Calculated properties

Within DFT (LDA), a neutral vacant Te site (site 3 of 5) in La4AsTe7 (#115) (pure-element reservoirs, 24-atom supercell) (remark: doubtful: it includes the strain energy of another functional's geometry) is found to have an energy of formation of 0.6 eV.